Computed values

Within LAK on r2SCAN geometries, an O atom (of a hydroxyl; neighbours Ga at 2.00 Å (which has 5 O), Zn at 2.00 Å (4 O), Zn at 2.12 Å (4 O); H at 0.981 Å; 0.98 Å from the defect) at interstitial H (charge -1; as a hydroxyl; nearest metals Zn at 2.4 Å, Ga at 2.5 Å, Zn at 2.6 Å, Ga at 2.6 Å and In at 3.1 Å) in amorphous oxide with a metal composition of In:Ga:Zn = 1:4:1 (remark: such values missed their lab check; a learned potential made the glass; metals trap two of the electrons, and in HSE06 such forms are almost never as stable as charge +1; includes a lasting rearrangement of the glass) is found to have a quadrupole coupling C_Q of ¹⁷O of -4.77 MHz and a field-gradient asymmetry η of 0.44.